DFT results

crystal; symmetry; functional; result
PuInPbBr₆; P3̄1c, no. 163; r2SCAN+rVV10; volume magnetization μ_0M 0.17 T
Co₅MnHf₆; Cmmm, no. 65; r2SCAN; "volume magnetization μ_0M 0.26 T; spin polarization of the density of states at the Fermi level 72 %"
Y2Cu2Zn; Immm; r2SCAN; "volume magnetization μ_0M 0.044 T; spin polarization of the density of states at the Fermi level 27 %"
ZnFe₆P₄; Amm2, no. 38; r2SCAN; "volume magnetization μ_0M 0.53 T; spin polarization of the density of states at the Fermi level -29 %"